First-principles data

compound; system; method; remark; result
isolated slab with 6 metal-atom layers built from bulk P42/nmc HfO2 in the (001) orientation; O exchanged for NH on both surfaces at 2 per 25 Å² each, indexed to lattice parameters 3.6, 3.6 and 5.2 Å; one-shot HSE06 on r²SCAN+rVV10 orbitals and geometries; "not checked against measurements; it may have no barrier to the lower form; only metastable"; "surface energy σ (mean of both faces, relative to the crystal and free NH3 and H2O at 0 K) 2.7 J m-2; formation energy relative to bulk monoclinic P21/c and gas-phase NH3 and H2O at 0 K 862.2 meV per cation; substitution energy relative to the clean slab, per O replaced by NH, with NH3 as reactant and H2O as by-product (negative if exothermic) 1.063 eV"
vacuum-separated ZrO2 (111) slab containing 3 cation layers and constructed from the monoclinic structure (space group P21/c); uncapped, lattice free to relax in plane, pre-relaxation areas; HSE06 on r²SCAN+rVV10 geometries; not checked against measurements; "surface energy σ (mean of both faces) 1.1 J m-2; ΔE_tot w.r.t. the bulk P21/c phase 576.6 meV per cation; magnitude of the vacuum potential step across the slab 0.00 eV"
isolated slab with 6 metal-atom layers built from bulk antipolar Pbca Hf0.5Zr0.5O2 in the (100) orientation; indexed using lattice parameters 10.0, 5.2 and 5.1 Å, alternating planes of hafnium and zirconium, uptake of 2 H2O per 27 Å² cell on each face; LDA on r²SCAN+rVV10 geometries; the same calculation in r2SCAN+rVV10 missed its lab check; "surface energy σ (mean of both faces, relative to the crystal and free H2O at 0 K) -0.4 J m-2; ΔE per adsorbed H2O with respect to the clean film (negative when adsorption is favored) -2.061 eV"
free-standing TiO2 in the rutile structure (P42/mnm, (110) slab, thickness = 6 cation layers); 2×1 in-plane supercell, unpassivated; r²SCAN on r²SCAN+rVV10 geometries; not checked against measurements; "surface energy σ (mean of both faces) 0.6 J m-2; magnitude of the vacuum potential step across the slab 0.00 eV"